Calculated properties

When NbP2O7 (P21, monoclinic) is calculated with HSE06 hybrid DFT, the calculated bandgap is 1.92 eV.
When Ti2Co3Sn (P-3m1, trigonal) is calculated with r2SCAN meta-GGA, the elastic stiffness C11 is 308 GPa, the elastic stiffness C12 is 109 GPa, the elastic stiffness C13 is 93.7 GPa, the elastic stiffness C33 is 308 GPa, the elastic stiffness C44 is 91.2 GPa and the elastic stiffness C14 is 19.2 GPa.
We ran r2SCAN meta-GGA on AuGeS (Pca21) and found that its average QTAIM atomic volume of Au is 21.4 Å3, its average QTAIM atomic volume of Ge is 16.4 Å3 and its average QTAIM atomic volume of S is 21.3 Å3.
We ran r2SCAN meta-GGA on CaIn8 (I4/mmm) and found that its EFG tensor eigenvalue Vzz for Ca is 0.19 ×10²¹ V/m², its EFG asymmetry parameter η at the Ca site is 0.00, its absolute value of the nuclear quadrupole coupling constant of calcium is 0.188 MHz and its position of the highest-frequency peak in the calcium NQR spectrum is 0.040 MHz.
When SrRhF6 (R-3) is calculated with r2SCAN meta-GGA, the D_calc is 4.09 g/cm3.
We ran r2SCAN+U+rVV10 on LiTl2CrBr6 (P21/c, monoclinic) and found that its mean net atomic charge of Li from Bader analysis is 0.91 e, its mean net atomic charge of Tl from Bader analysis is 0.72 e, its mean net atomic charge of Cr from Bader analysis is 1.51 e and its mean net atomic charge of Br from Bader analysis is -0.65 e.
We ran r2SCAN meta-GGA on V3Fe3C (Fd-3m, cubic) and found that its DOS(EF) is 0.72 per eV per atom.
When Li13Sn5 (P-3m1, trigonal) is calculated with r2SCAN meta-GGA, the avg. Im ε_inter for λ from 800 to 2500 nm is 13.
When RbCuO (I4/mmm, tetragonal) is calculated with r2SCAN shifted to the HSE06 gap, the RI (long-wavelength limit) is 1.86, the high-frequency relative permittivity is 3.46, the index of refraction at 589 nm is 1.94, the optical birefringence (λ → ∞) is 0.115, the birefringence at 589 nm is 0.154 and the Abbe number is 13.
When RbCdHfF7 (Cmcm, orthorhombic) is calculated with r2SCAN meta-GGA, the enthalpy of formation is -3.45 eV per atom.
We ran r2SCAN meta-GGA on LiPdPt6 (Fm-3m, cubic) and found that its enthalpy of formation is -0.27 eV per atom.
When RbTl2Ga3F12 (R-3m, rhombohedral) is calculated with r2SCAN meta-GGA, the average electron effective mass is 0.73 mₑ.
When RbK2AlF6 (P21/c, monoclinic) is calculated with r2SCAN meta-GGA, the EFG tensor eigenvalue Vzz for Rb is -2.91 ×10²¹ V/m², the EFG asymmetry parameter η at the Rb site is 0.72, the absolute value of the nuclear quadrupole coupling constant of rubidium is 9.39 MHz, the position of the highest-frequency peak in the rubidium NQR spectrum is 5.08 MHz, the EFG tensor eigenvalue Vzz for K is -1.41 ×10²¹ V/m² and the EFG asymmetry parameter η at the K site is 0.80.
We ran r2SCAN meta-GGA on Fr4Pa3O10 (I4/mmm) and found that its unscreened Drude plasma energy is 1.33 eV, its minimum unscreened plasma energy over polarizations is 0.97 eV, its lowest bulk plasmon energy is 0.83 eV, its transparency bandwidth above the plasmon resonance is 3.15 eV, its αs (opaque sample) is 86 % and its luminous transmittance of a 10 nm thick film is 94 %.
We ran r2SCAN meta-GGA on La5RuIr2 (Cm) and found that its n(Ir 5d) per atom summed over filled states is 8.0 and its centroid of the occupied Ir 5d PDOS (EF = 0) is -2.58 eV.
When TaMnRuSi (F-43m, cubic) is calculated with r2SCAN meta-GGA, the DOS(EF) is 0.013 per eV per atom.